Simulation summary

| crystal | theory | remark | result |
|---|---|---|---|
| crystalline Ti₃AlC₄/amorphous Al₂O₃ stack, interfacial oxygen 2 nm⁻² | r2SCAN meta-GGA | a learned potential made the glass; this method failed its lab check | effective gate work function φ_m,eff 3.358 eV |
| largely disordered Cd₃Pt/amorphous HfO₂ stack, interfacial oxygen 4.5 nm⁻² | r2SCAN meta-GGA | a learned potential made the glass; this method failed its lab check | effective gate work function φ_m,eff 4.802 eV |
| crystalline Ti₃ScN₄/amorphous Al₂O₃ stack, interfacial oxygen 4.5 nm⁻² | r2SCAN meta-GGA | a learned potential made the glass; this method failed its lab check | effective gate work function φ_m,eff 5.364 eV |
| InMo/amorphous SiO₂ stack | r2SCAN meta-GGA | a learned potential made the glass | effective gate work function φ_m,eff 4.239 eV; work function of the metal surface exposed by separating the interface 4.222 eV; work of adhesion W_ad for rigid separation 0.077 J m-2 |